Simulation summary

Compound & Case & Method & Remark & Result \\
\hline
elementary step MoO2Cl2* → MoO2Cl* + Cl* on B-covered Mo(321) with 16.2 preadsorbed B atoms per nm² & surface cell area 1.11 nm² & harmonic transition-state theory on RPBE//rev-vdW-DF2 & the barrier may be far too high, as the path may not begin at the reactant's lowest pose; the search may have missed a lower arrangement of the layer; may be too fast, as any rise to the separated fragments isn't counted & log10 of the reaction probability per collision from the gas (300 °C) 0.0 \\
elementary step CH3CH2I* → C2H5* + I* on CH3-covered Ru(0001) with 5.9 preadsorbed CH3 per nm² & surface cell area 1.02 nm² & harmonic transition-state theory on optB88-vdW//rev-vdW-DF2 & the same calculation in rev-vdW-DF2 missed its lab check on clean surfaces' barriers; any barrier to entering the layer is left out & log10 of the reaction probability per collision from the gas (300 °C, if the layer doesn't block it) 0.0 \\